Simulation summary

HfZrCr6N8 in Fmmm, on the lattice of HfZrTi6N8; PBEsol; DOS within ~0.4 eV of EF: 0.560 states/eV per atom; spin polarization around the Fermi energy: 52.57 %; max. atomic spin moment ms: 2.681 μB
tetragonal CdTl2MgF6 in P4/mmm; PBEsol; electron effective mass: 0.47 m0
La2YBiO4Te2 in Amm2, -1% uniaxial strain along [010]; r2SCAN; d_max from O to its first coordination shell: 2.384 Å; average transverse strain: 0.278 %
Mo3WS8 in Imm2; rVV10; harmonic mean of the directional hole effective masses: 0.749 m0
rhombohedral Al4AgCo2Ir in R-3m, lattice fixed to that of IrCo2NiAl4; MS-B86bl; DOS within ~0.2 eV of EF: 0.659 states/eV per atom
tetragonal NiTaTi2 in P4/mmm; MACE-MPA-0 (machine-learned potential) (remark: doubtful: it relaxed to a cell whose proportions differ from the given one's by over 8%); volume: 15.5 Å³/atom
orthorhombic Bi4Mg4Sr3BaS2 in Amm2; r2SCAN; volume: 30.0 Å³/atom
MgZr3C2 in P63/mmc; rSCAN; computed electronic band gap: 0.00 eV
rhombohedral Pd2Nb3Ti3 in R32; PBEsol+SOC; DOS within ~0.2 eV of EF: 0.806 states/eV per atom
KLiWO4 in I-4; GW (G0W0 from HSE06); computed electronic band gap: 7.69 eV
cubic InNi2Ce in Fm-3m; HSE06 (remark: doubtful: it includes the strain energy of another functional's geometry); enthalpy of formation: -0.38 eV per atom
monoclinic indium monoselenide in C2/m, biaxial ε∥ = -0.5%, (100) plane; optPBE-vdW; volume: 28.7 Å³/atom
monoclinic In2B2PAs3 in Cm, (010) in-plane biaxial strain of +1.5%, no out-of-plane cell relaxation; HSE06; computed electronic band gap: 0.44 eV
tetragonal PtRhFe in P4/nmm; SCAN+rVV10; DOS within ~0.2 eV of EF: 0.894 states/eV per atom; spin polarization around the Fermi energy: -8.32 %; max. atomic spin moment ms: 3.193 μB
GaPbBi2 in Fm-3m; PBEsol; volume: 27.6 Å³/atom
trigonal WRe2S4Te2 in P3m1; rev-vdW-DF2; enthalpy of formation: -0.23 eV per atom
triclinic Pb4H6Cl10Si4 in P-1; LDA (remark: doubtful); electron effective mass: 1.53 m0
FeCo3Au3 in R3m; MACE-MPA-0 (machine-learned potential); volume: 14.6 Å³/atom
orthorhombic PtAg9 in Pmmm; HSE06; enthalpy of formation: 0.00 eV per atom
tetragonal AlNi3Si2 in P4/mmm, 2.5 GPa; rSCAN; reflectivity at 589 nm: 55.01 %; index of refraction n for 589 nm light: 2.849; imaginary refractive index (589 nm): 3.242; index of refraction n for 193 nm light: 2.971; imaginary refractive index (193 nm): 2.705
high-pressure clinoenstatite (MgSiO3) in C2/c, +2% biaxial strain in the (100) plane; WC; computed electronic band gap: 4.60 eV; vs measured: unstrained MgSiO3 (enstatite, Pbca): band gap 8.8 eV (300 K, normal-incidence specular reflectance)
tetragonal ordered Sn0.5Ge0.5Te2 in P-42c; MACE-MPA-0 (machine-learned potential) (remark: without LO-TO splitting); highest Γ-point phonon frequency: 210 cm⁻¹
monoclinic Hg4PbCdSe2Te4 in C2; r2SCAN; enthalpy of formation: -0.28 eV per atom
monoclinic WCuS4 in P2/c, 4 GPa; r2SCAN+SOC; DOS within ~0.4 eV of EF: 0.463 states/eV per atom
tetragonal Ag2Ta5W in P-4m2; EAM (force field); isotropic shear modulus μ (Hill approximation): 63.93 GPa; polycrystalline Young's modulus (Hill): 173.0 GPa; elastic stiffness coefficient c11: 349.9 GPa; elastic stiffness coefficient c12: 130.4 GPa; elastic stiffness coefficient c13: 122.5 GPa; elastic stiffness coefficient c33: 318.0 GPa
orthorhombic SnCuNiPd in Pmmm; optB86b-vdW; volume: 14.3 Å³/atom
CaLaSe2 in P4/mmm, -0.75% biaxial strain in the (001) plane; LDA; DOS within ~0.2 eV of EF: 0.288 states/eV per atom; average vF: 8.391 10⁵ m/s; energy difference ΔE with respect to the unstrained lattice: 1.755 meV per atom; mean in-plane stress (negative in compression): -1.475 GPa
rhombohedral ZnTa2C in R-3m; TM; DOS within ~0.2 eV of EF: 0.293 states/eV per atom; average vF: 3.680 10⁵ m/s
orthorhombic Cd2Ni3Pd3 in Pmmm; MACE-MPA-0 (machine-learned potential); wavenumber of the lowest-lying optical phonon at the Brillouin zone centre (negative if imaginary): 78.72 cm⁻¹
YB6 in Pm-3m, +3% uniaxial strain along [111], other dimensions held; PBEsol+SOC; DOS within ~0.2 eV of EF: 0.125 states/eV per atom
BaScCuSe3 in Cmcm, +3% uniaxial strain along [100], other dimensions held; PBEsol; electron effective mass: 0.70 m0
Cu2MnSiS3Se in Cm; PBEsol (remark: without LO-TO splitting); highest Γ-point phonon frequency: 480 cm⁻¹